Simulation summary

zirconium titanium nitride (ZrTi$_{2}$N) (Cmmm, no. 65) by PET-OMAD-S (machine-learned potential) => modulus of rigidity (Hill average) 57.87 GPa, Young's modulus E in the Hill approximation 149.9 GPa, Poisson's ratio from the Hill-averaged bulk and shear moduli 0.295, longitudinal sound velocity v$_{l}$ (polycrystalline) 5.906 km/s, transverse elastic wave velocity in the polycrystal 3.183 km/s, elastic Debye temperature θ$_{D}$ 432.8 K
CaCuOS (P63mc) by MACE-MPA-0 (machine-learned potential) => modulus of rigidity (Hill average) 29.58 GPa, Young's modulus E in the Hill approximation 78.59 GPa, elastic stiffness c11 137.6 GPa, elastic stiffness c12 71.09 GPa, elastic stiffness c13 49.66 GPa, elastic stiffness c33 93.38 GPa
potassium silver arsenide (K$_{5}$AgAs$_{2}$) (R$\bar{3}$m, no. 166) by r²SCAN => modulus of rigidity (Hill average) 8.18 GPa, Young's modulus E in the Hill approximation 21.57 GPa, elastic stiffness c11 36.14 GPa, elastic stiffness c12 16.71 GPa, elastic stiffness c13 5.86 GPa
iron aluminum silicide (Fe$_{6}$AlSi) (P4/mmm, no. 123) by PET-OMat-S (machine-learned potential) => modulus of rigidity (Hill average) 58.99 GPa, Young's modulus E in the Hill approximation 156.4 GPa, elastic stiffness c11 176.1 GPa, elastic stiffness c12 134.8 GPa, elastic stiffness c13 137.3 GPa, elastic stiffness c33 176.5 GPa
intermetallic Sc$_{3}$ZrPt$_{2}$ (P4/mmm, no. 123) by MACE-MPA-0 (machine-learned potential) => modulus of rigidity (Hill average) 37.63 GPa, Young's modulus E in the Hill approximation 100.1 GPa, elastic stiffness c11 144.8 GPa, elastic stiffness c12 76.22 GPa, elastic stiffness c13 83.60 GPa, elastic stiffness c33 112.3 GPa
trigonal Ga2 Li2 Mg1 Sr1 (No. 164) by PET-OMat-S (machine-learned potential) => modulus of rigidity (Hill average) 22.23 GPa, Young's modulus E in the Hill approximation 53.57 GPa, elastic stiffness c11 66.56 GPa, elastic stiffness c12 14.20 GPa, elastic stiffness c13 14.91 GPa, elastic stiffness c33 52.75 GPa
intermetallic CrCo$_{4}$Ga$_{3}$ (P4/mmm, no. 123) by PET-OMat-S (machine-learned potential) => modulus of rigidity (Hill average) 75.48 GPa, Young's modulus E in the Hill approximation 198.3 GPa, elastic stiffness c11 235.9 GPa, elastic stiffness c12 153.3 GPa, elastic stiffness c13 145.8 GPa, elastic stiffness c33 232.1 GPa
tin silicide (Sn$_{2}$Si$_{5}$) (R3m, no. 160) by PET-OMat-S (machine-learned potential) => modulus of rigidity (Hill average) 40.74 GPa, Young's modulus E in the Hill approximation 101.0 GPa, elastic stiffness c11 123.1 GPa, elastic stiffness c12 36.90 GPa, elastic stiffness c13 31.54 GPa, elastic stiffness c33 134.9 GPa
silver aluminum zirconium selenide (AgAlZrSe$_{4}$) (I$\bar{4}$, no. 82) by PET-OMAD-S (machine-learned potential) => modulus of rigidity (Hill average) 9.08 GPa, Young's modulus E in the Hill approximation 24.23 GPa, elastic stiffness c11 32.11 GPa, elastic stiffness c12 13.82 GPa, elastic stiffness c13 25.00 GPa, elastic stiffness c33 43.43 GPa
zirconium carbide (Zr$_{3}$C) (P6$_{3}$22, no. 182) by SevenNet-0 (machine-learned potential) => modulus of rigidity (Hill average) 36.38 GPa, Young's modulus E in the Hill approximation 98.18 GPa, elastic stiffness c11 147.2 GPa, elastic stiffness c12 79.16 GPa, elastic stiffness c13 92.47 GPa, elastic stiffness c33 157.4 GPa
calcium iridium iron germanide (CaIrFeGe$_{2}$) (I$\bar{4}$m2, no. 119) by PET-OMat-S (machine-learned potential) => modulus of rigidity (Hill average) 50.51 GPa, Young's modulus E in the Hill approximation 130.6 GPa, elastic stiffness c11 178.7 GPa, elastic stiffness c12 61.33 GPa, elastic stiffness c13 80.81 GPa, elastic stiffness c33 144.6 GPa
In5Sb3As2 (C2) by PBEsol => modulus of rigidity (Hill average) 22.42 GPa, Young's modulus E in the Hill approximation 58.08 GPa, Poisson's ratio from the Hill-averaged bulk and shear moduli 0.295, Vickers hardness (empirical model) 3.385 GPa, longitudinal sound velocity v$_{l}$ (polycrystalline) 3.691 km/s, transverse elastic wave velocity in the polycrystal 1.989 km/s
intermetallic Ta$_{4}$HfW$_{5}$ (P4/mmm, no. 123) by PET-OMat-S (machine-learned potential) => modulus of rigidity (Hill average) 58.23 GPa, Young's modulus E in the Hill approximation 160.3 GPa, elastic stiffness c11 302.9 GPa, elastic stiffness c12 176.2 GPa, elastic stiffness c13 173.6 GPa, elastic stiffness c33 301.8 GPa
Nb$_{4}$B$_{2}$TiSe (P$\bar{6}$m2, no. 187) by MACE-MPA-0 (machine-learned potential) => modulus of rigidity (Hill average) 45.95 GPa, Young's modulus E in the Hill approximation 124.9 GPa, elastic stiffness c11 211.2 GPa, elastic stiffness c12 123.7 GPa, elastic stiffness c13 108.1 GPa, elastic stiffness c33 232.2 GPa
SrCaSiO$_{4}$ (Cmcm, no. 63) by MACE-MPA-0 (machine-learned potential) => modulus of rigidity (Hill average) 87.44 GPa, Young's modulus E in the Hill approximation 214.8 GPa, Poisson's ratio from the Hill-averaged bulk and shear moduli 0.228, longitudinal sound velocity v$_{l}$ (polycrystalline) 7.462 km/s, transverse elastic wave velocity in the polycrystal 4.429 km/s, elastic Debye temperature θ$_{D}$ 643.3 K
intermetallic CdY (Pm$\bar{3}$m, no. 221), in the unit cell of ZnY by PET-MAD-S 1.6 (machine-learned potential) => modulus of rigidity (Hill average) 35.69 GPa, Young's modulus E in the Hill approximation 94.48 GPa, elastic stiffness c11 109.4 GPa, elastic stiffness c12 79.23 GPa, elastic stiffness c44 62.70 GPa, Poisson's ratio from the Hill-averaged bulk and shear moduli 0.324
rubidium thallium phosphide (RbTlP) (C2/m, no. 12) by PET-MAD-S 1.6 (machine-learned potential) => modulus of rigidity (Hill average) 15.43 GPa, Young's modulus E in the Hill approximation 38.43 GPa, Poisson's ratio from the Hill-averaged bulk and shear moduli 0.245, longitudinal sound velocity v$_{l}$ (polycrystalline) 2.803 km/s, transverse elastic wave velocity in the polycrystal 1.628 km/s, elastic Debye temperature θ$_{D}$ 172.1 K
rubidium potassium sodium phosphide (RbKNaP) (P6$_{3}$mc, no. 186) by SevenNet-l3i5 (machine-learned potential) => modulus of rigidity (Hill average) 9.00 GPa, Young's modulus E in the Hill approximation 22.96 GPa, elastic stiffness c11 32.01 GPa, elastic stiffness c12 13.51 GPa, elastic stiffness c13 11.44 GPa, elastic stiffness c33 21.06 GPa
Rb3KBe2Pb2 (Pm) by PET-OMAD-S (machine-learned potential) => modulus of rigidity (Hill average) 6.33 GPa, Young's modulus E in the Hill approximation 16.43 GPa, Poisson's ratio from the Hill-averaged bulk and shear moduli 0.298, longitudinal sound velocity v$_{l}$ (polycrystalline) 2.281 km/s, transverse elastic wave velocity in the polycrystal 1.223 km/s, elastic Debye temperature θ$_{D}$ 123.5 K
lithium cadmium aluminum selenide (LiCd$_{2}$AlSe$_{4}$) (I$\bar{4}$, no. 82) by PET-MAD-S 1.6 (machine-learned potential) => modulus of rigidity (Hill average) 18.44 GPa, Young's modulus E in the Hill approximation 48.49 GPa, elastic stiffness c11 59.12 GPa, elastic stiffness c12 37.36 GPa, elastic stiffness c13 35.49 GPa, elastic stiffness c33 58.27 GPa
cadmium zinc sulfide (CdZn$_{2}$S$_{3}$) (P3m1, no. 156) by PBEsol => modulus of rigidity (Hill average) 26.36 GPa, Young's modulus E in the Hill approximation 70.33 GPa, elastic stiffness c11 109.9 GPa, elastic stiffness c12 49.87 GPa, elastic stiffness c13 46.60 GPa
YAuOS (Cmme, no. 67) by SevenNet-l3i5 (machine-learned potential) => modulus of rigidity (Hill average) 33.82 GPa, Young's modulus E in the Hill approximation 90.71 GPa, Poisson's ratio from the Hill-averaged bulk and shear moduli 0.341, longitudinal sound velocity v$_{l}$ (polycrystalline) 4.258 km/s, transverse elastic wave velocity in the polycrystal 2.090 km/s, elastic Debye temperature θ$_{D}$ 267.1 K
strontium silver silicide (SrAg$_{6}$Si$_{2}$) (P4/mmm, no. 123) by PBEsol (remark: doubtful) => modulus of rigidity (Hill average) 38.90 GPa, elastic stiffness c33 140.7 GPa, Poisson's ratio from the Hill-averaged bulk and shear moduli 0.321, longitudinal sound velocity v$_{l}$ (polycrystalline) 4.303 km/s, transverse elastic wave velocity in the polycrystal 2.209 km/s, elastic Debye temperature θ$_{D}$ 279.5 K
rubidium lithium zirconium sulfide (Rb$_{2}$Li$_{2}$ZrS$_{4}$) (C222, no. 21) by PET-MAD-S 1.6+D3(BJ) (machine-learned potential) => modulus of rigidity (Hill average) 12.37 GPa, Young's modulus E in the Hill approximation 30.76 GPa, Poisson's ratio from the Hill-averaged bulk and shear moduli 0.243, longitudinal sound velocity v$_{l}$ (polycrystalline) 3.586 km/s, transverse elastic wave velocity in the polycrystal 2.089 km/s, elastic Debye temperature θ$_{D}$ 232.0 K